DFT results

## bare TiN(100), reaction MoO2(acac)2 → MoO2(acac)* + acac* (MoO2(acac)2 = bis(acetylacetonato)dioxomolybdenum), 1.78 nm² cell
RPBE//r2SCAN+rVV10 results
remark: r2SCAN+rVV10 missed its lab check on barriers; a higher saddle may lie on the way; crowded by its periodic images; the adsorbed molecule has a nearly broken bond; the saddle may be that of another motion
activation energy from the adsorbed state: 0.65 eV

## β-Si3N4(0001) with 6.0 OH and 6.0 NH per nm², carrying the product of O-H* + Mo(NMe2)4 → O-Mo(NMe2)3* + HNMe2, reaction Mo(NMe2)3* + H2 → MoH(NMe2)2* + HNMe2, lateral cell area: 1.50 nm²
ωB97M-V//r2SCAN+rVV10 results
remark: not checked against measurements; a bond of the adsorbed molecule is much longer than in the gas; the precursor's own reaction is doubtful; the slab has a lower form
activation energy from the adsorbed state: 0.86 eV

## Si(100)-2×1 fully covered by H–Si–Si–NH2 dimers with the same orientation along the row, reaction N-H* + MoO2Cl2 → N-MoOCl2(OH)*, lateral cell area: 1.18 nm²
HSE06-D3(BJ)//r2SCAN+rVV10 results
remark: r2SCAN+rVV10 missed its lab check on barriers; a spin crossing wasn't calculated; other bonds change too; the saddle may be that of another motion
activation energy from the adsorbed state: 0.59 eV
TS energy relative to separated reactants: -0.76 eV
maximum barrier from a local minimum on the reaction path: 1.21 eV

## amorphous SiO2 with 4.1 OH/nm², reaction O-[C3H9Si]* + Cu(hfac)2 → O-Cu(hfac)* + [C3H9Si]hfac (Cu(hfac)2 = bis(hexafluoroacetylacetonato)copper) at a full inhibitor layer of (dimethylamino)trimethylsilane (bound by SiMe3(NMe2) + H* → SiC3H9* + C2H7N; 2.8 per nm²), lateral cell area: 1.45 nm²
rev-vdW-DF2//r2SCAN+rVV10 results
remark: not checked against measurements; crowded by its periodic images; one patch of a glass that a learned potential made; the slab has a lower form
activation energy from the adsorbed state: 2.70 eV